amorphous InGaZnO4 (cooled at 3 K/ps), O atom (bonded to 1 In, 1 Ga and 1 Zn; 3.42 Å from the defect) at interstitial H (charge -1; as a hydroxyl; nearest metals Ga at 2.3 Å, Zn at 2.5 Å, Zn at 2.6 Å, In at 3.0 Å and Zn at 3.1 Å) by r²SCAN (remark: not checked against measurements; a learned potential made the glass; it may ionize in a larger cell; metals trap two of the electrons, and in HSE06 such forms are almost never as stable as charge +1; without the cell's charged background, about 0.2 eV higher per unit of positive charge; with the core hole its sign may differ) → initial-state contribution to the O 1s binding energy shift from the average over O atoms in the defect-free film -0.14 eV, initial-state chemical shift of the O 1s XPS binding energy from the same atom's defect-free value 0.12 eV